Computed values

cubic CrIr7 in Fm-3m, cubic, Pd_Ir center (next to 12 Ir), 1 in 28 / PBEsol / length of lattice vector a: 7.614 Å / average bond length at the dopant site (12 nearest neighbors): 2.713 Å / volumetric strain based on volume per atom: 0.046 %
rhombohedral ordered AlP0.25Sb0.75 in R3m, rhombohedral, neutral V_Sb center (site 1 of 3), 32-atom cell / HSE06 / calculated widest gap in the density of states around EF: 0.407 eV / calculated HOMO-LUMO gap: 0.000 eV
triclinic ordered In0.5Ga0.5AlBP3 in P1, triclinic / PET-OMat-S (machine-learned potential) / GH: 56.50 GPa / Young's modulus (Voigt–Reuss–Hill average): 140.7 GPa / max. Γ phonon freq. (computed cell): 693.3 cm-1 / energy of mixing ΔE_mix (reference states: InAlBP3 and GaAlBP3, both in space group Cm): 7.230 meV per atom / polycrystalline Poisson's ratio ν (Hill average): 0.245 / HV (empirical estimate): 8.532 GPa
monoclinic TlGeF2Br in P2_1/m, monoclinic, free-standing 2D crystal, 2 layers / rVV10 / valence band maximum below the vacuum level: 5.9 eV
rhombohedral TiSn3S8 in R-3m, rhombohedral, neutral Ti_i center, 24-atom cell, from the pure elements / r2SCAN (remark: doubtful: a label or description may not fit the structure that was computed) / E_f: -3.3 eV
tetragonal Ca2InBi5 in I4/mmm, tetragonal, neutral Ca_In center, 32-atom cell / r2SCAN / mean radial displacement of the defect's first coordination shell (positive outward): 0.015 Å / largest displacement of a host atom: 0.202 Å
orthorhombic copper germanium sulphide (Cu2GeS3) in Imm2, orthorhombic, Si_S center (next to 2 Cu and 2 Ge), 1 in 15 / r2SCAN+SOC / density of electronic states g(E) within roughly 0.4 eV on either side of the Fermi level: 0.242 states/eV per atom
rhombohedral Mg4Zn3 in R-3, rhombohedral, Ag_Mg center (next to 8 Mg and 6 Zn), 1 in 16 / LDA (remark: doubtful: it includes the strain energy of another functional's geometry) / substitutional energy: -0.7 eV